Computed values

r2SCAN+rVV10 gives BiSc3O6 (R-3m) a density of 5.80 g/cm³, an energy above competing phases of 267 meV/atom and a cohesive energy of 6.23 eV/atom.
r²SCAN predicts that Zr2Co2Cd (P4/mbm) has a density of 7.94 g/cm³, an energy above competing phases of 46 meV/atom, a cohesive energy of 4.59 eV/atom and a states at Fermi level of 0.83 per eV per atom.
r2SCAN+U predicts that Cu5MgCo12O24 (#119) has a density of 6.12 g/cm³ and an energy above competing phases of 3 meV/atom.
GGA-PBEsol gives Sc3Co3Ge2As (#189) a density of 6.70 g/cm³ and a states at Fermi level of 0.56 per eV per atom.
r²SCAN predicts that Zr2TiN4 (#11) has a density of 6.14 g/cm³, an energy above competing phases of 46 meV/atom and a cohesive energy of 6.76 eV/atom.
r²SCAN predicts that Ba2Cu2Se3 (#44) has a density of 4.94 g/cm³, an energy above competing phases of 58 meV/atom and a cohesive energy of 4.15 eV/atom.
r²SCAN gives bismuth sesquioxide (#172) a density of 5.49 g/cm³, an energy above competing phases of 248 meV/atom and a cohesive energy of 3.65 eV/atom. Measurements on Bi2O3 (P21/c) find a cohesive energy of 1735.6 kJ/mol, or 3.5977 eV per atom (298 K, enthalpy of atomisation at 298.15 K). Measurements on Bi2O3 (α (bismite), P21/c) find a density of 9.371 g/cm³ (298 K, X-ray density).
r2SCAN+rVV10 gives W2Au3P6 (#31) (NSP calculation) a density of 10.70 g/cm³, a cohesive energy of 4.67 eV/atom and a states at Fermi level of 0.22 per eV per atom.
r²SCAN gives In2O (I41/acd) a density of 5.92 g/cm³, an energy above competing phases of 209 meV/atom, a cohesive energy of 3.37 eV/atom and a states at Fermi level of 0.19 per eV per atom. Experiment gives In2O (phase not stated) a density of 6.99 g/cm³.
SCAN predicts that MnTiO4 (I41md) has a density of 4.74 g/cm³.
r2SCAN+rVV10 predicts that YCuNiS4 (#91) has a density of 4.31 g/cm³, an energy above competing phases of 145 meV/atom, a cohesive energy of 4.66 eV/atom and a states at Fermi level of 0.16 per eV per atom.
r2SCAN+rVV10 gives copper monoxide (#131) a density of 6.20 g/cm³ and a cohesive energy of 4.28 eV/atom. Experimentally, CuO (C2/c) has a density of 6.5 g/cm³ (298 K) and a cohesive energy of 744.8 kJ/mol, or 3.86 eV per atom (298.15 K, atomisation enthalpy at 298 K).